First-principles data

* ZnPd$_{7}$Ca$_{2}$P$_{3}$ (space group I$\bar{4}$m2): r²SCAN shear modulus 43 GPa, modulus of elasticity 116 GPa
* AlTaNi$_{2}$ (space group Fm$\bar{3}$m): r²SCAN shear modulus 67 GPa, modulus of elasticity 181 GPa
* CaNiBN (space group P4/nmm): r2SCAN+rVV10 shear modulus 83 GPa, modulus of elasticity 208 GPa
* V$_{2}$O$_{5}$ (space group P2$_{1}$/m): r2SCAN+rVV10 shear modulus 28 GPa, modulus of elasticity 71 GPa
* Ti$_{2}$HfN$_{3}$ (space group Cmcm): r²SCAN shear modulus 180 GPa, modulus of elasticity 444 GPa
* ZnFe$_{2}$Ti$_{3}$Mg (space group Cmmm): r²SCAN shear modulus 56 GPa, modulus of elasticity 139 GPa
* V$_{14}$N$_{15}$ (space group P$\bar{6}$m2): r²SCAN shear modulus 244 GPa, modulus of elasticity 589 GPa
* NiHN$_{3}$O$_{9}$ (space group P1): r2SCAN+U+rVV10 shear modulus 14 GPa, modulus of elasticity 36 GPa